Computed values

Crystal	Case	Method	Remark	Result
a-HfO2 surface at a coverage of 6.7 OH/nm²	band of the O-H stretch of OH bonded to two Hf (the highest in wavenumber of 3 such; one mode per cell), 1.2 nm² cell	r2SCAN+rVV10	one small patch, and a learned potential made the glass	average bond length for the stretching mode 0.958 Å; Cartesian IFC between the bonded atoms in the bond direction 51.0 eV/Å²
clean 2×1-reconstructed Si(001) surface	band of the symmetric Si-H stretch of SiH3 bonded to Sn (one mode per cell) at the reacting site after the step SiH4(g) → SiH3* + H* (at the two atoms of one dimer (bare Si and bare Sn)), 2.4 nm² cell	r2SCAN+rVV10	the product may have lower forms	average bond length for the stretching mode 1.485 Å; Cartesian IFC between the bonded atoms in the bond direction 16.7 eV/Å²
α-cristobalite SiO2(101) with 4.9 NH2 per nm²	band of the antisymmetric C-H stretch of CH3 bonded to C (5 modes per cell) at the reacting site after the step N-H* + Hf(NEtMe)4 → N-Hf(NEtMe)3* + HNEtMe, 1.6 nm² cell	rev-vdW-DF2	one of several forms of this termination; the product may have lower forms	average bond length for the stretching mode 1.103 Å
hydroxylated α-Al2O3(0001), with 15.3 bridging OH per nm²	band of the O-H stretch of OH bonded to two Al (the higher in wavenumber of 2 such; 3 modes per cell) at the reacting site before the step O-H* + SiMe3(NMe2) → O-SiMe3* + HNMe2, 1.4 nm² cell	rev-vdW-DF2	-	average bond length for the stretching mode 0.968 Å
H-terminated Ge(100)-(2×1) (one H per dimer atom)	band of the C-H stretch of CH2 bonded to C and N (mixed with the symmetric C-H stretch of CH3 bonded to N; antisymmetric C-H stretch of CH2 bonded to C and N; the lower in wavenumber of 2 such; one mode per cell) at the reacting site after the step Ge-H* + Hf(NEtMe)4 → Ge-Hf(NEtMe)3* + HNEtMe, 1.3 nm² cell	GGA-PBEsol	the product may have lower forms	average bond length for the stretching mode 1.113 Å
GaN(0001) with three OH and one H2O per four surface Ga atoms (one adsorbate on each)	band of the O-H stretch of hydrogen-bonded OH2 bonded to Ga (the 3rd highest in wavenumber of 5 such; one mode per cell), 1.0 nm² cell	GGA-PBEsol	the slab has an unscreened polarization field	average bond length for the stretching mode 1.038 Å
β-Si3N4(0001) (NH2: 6.0 nm⁻², NH: 6.0 nm⁻²)	band of the antisymmetric N-H stretch of weakly hydrogen-bonded NH2 bonded to Si (the lower in wavenumber of 2 such; one mode per cell) at the reacting site after the step Mo(CO)6 → Mo(CO)5* + CO, 1.5 nm² cell	GGA-PBEsol	the product may have lower forms	average bond length for the stretching mode 1.023 Å
clean (0001) surface of ruthenium	band of the C-N stretch of NH bonded to C and Ru (mixed with the bend of CH bonded to two C and Ru; one mode per cell) at the reacting site after the step aniline → NHPh* + H* (aniline dissociates at a bond to H), 1.0 nm² cell	GGA-PBEsol	the product may have lower forms	average bond length for the stretching mode 1.369 Å
TiN(111), with a full layer of O in the places of the next N	band of the symmetric Ti-O stretch of O bonded to three Ti (mixed with the motion of the slab's own bonds; the 3rd highest in wavenumber of 3 such; 2 modes per cell), 0.9 nm² cell	rev-vdW-DF2	an idealized termination	average bond length for the stretching mode 1.963 Å
clean Si0.5Ge0.5(001)-2×1	band of the antisymmetric Ge-H stretch of GeH3 bonded to Si (one mode per cell) at the reacting site after the step GeH4(g) → GeH3* + H* (at the two atoms of one dimer (bare Si and bare Si)), 2.5 nm² cell	GGA-PBEsol	the product may have lower forms	average bond length for the stretching mode 1.536 Å
bare AlN(10-10)	band of the Mo-O stretch of O bonded to Al and Mo (mixed with the Al-O stretch of O bonded to Al and Mo; one mode per cell) at the reacting site after the step MoO2Cl2 → MoO2Cl* + Cl*, 0.9 nm² cell	r2SCAN+rVV10	the product may have lower forms	average bond length for the stretching mode 1.830 Å; Cartesian IFC between the bonded atoms in the bond direction 24.7 eV/Å²; weight of the assigned motion in the band 50 %